Calculated properties

Formula & Space group & System & Functional & Adsorption energy of intact NH3 (r²SCAN) [eV] \\
\hline
UHf3C4 & Pmmm & (201) surface & DFT-r2SCAN & -0.87 \\